First-principles data

Compound & Symmetry & Method & Result \\
\hline
GdYO$_{2}$Br$_{2}$ & P4mm & r2SCAN+rVV10 & density of states effective mass for electrons 26 mₑ; effective density of states in the conduction band at 300 K 3.3e+21 per cm³; energy of the next same-spin conduction band above the lowest conduction band 0.00 eV; valence-band hole effective mass 1.8 mₑ; density of states effective mass of holes 1.9 mₑ; N$_{V}$ (300 K) 6.5e+19 per cm³ \\
C$_{13}$H$_{16}$N$_{4}$O$_{5}$ & Cc & r2SCAN+rVV10 & density of states effective mass for electrons 18 mₑ; effective density of states in the conduction band at 300 K 1.9e+21 per cm³; energy separation between the two lowest conduction bands 0.00 eV; valence-band hole effective mass 12 mₑ; density of states effective mass of holes 8.9 mₑ; N$_{V}$ (300 K) 6.7e+20 per cm³ \\